DFT results

According to r2SCAN+rVV10, LaY5Sb6 [No. 12] has a ΔHf of -1.42 eV/atom.
According to r2SCAN+rVV10, BaSn2Bi [No. 63] has a ΔHf of -0.47 eV/atom.
At the r2SCAN+rVV10 level, UOIBr2 [No. 12] shows a ΔHf of -1.90 eV/atom.
At the r2SCAN level, LaYAg3 [Cmcm] shows a ΔHf of -0.28 eV/atom.
At the r2SCAN level, ScZr2AgN [P4/mmm] shows a ΔHf of -0.89 eV/atom.
At the r2SCAN level, Sc4BiSbN [No. 63] shows a ΔHf of -1.19 eV/atom.
At the r2SCAN+U+rVV10 level, K2CdMnCl6 [No. 225] shows a ΔHf of -1.79 eV/atom.
At the r2SCAN level, ScMg2Zr2 [I4/mmm] shows a ΔHf of 0.01 eV/atom.
According to r2SCAN, Sr3CaMg8 [No. 160] has a ΔHf of -0.11 eV/atom.
According to r2SCAN, Ca3Cu3Ga [No. 12] has a ΔHf of -0.21 eV/atom.
According to r2SCAN, Gd3Co2Ge3 [No. 63] has a ΔHf of -0.67 eV/atom.
According to r2SCAN+U, HgNi2TeO6 [No. 146] has a ΔHf of -1.07 eV/atom.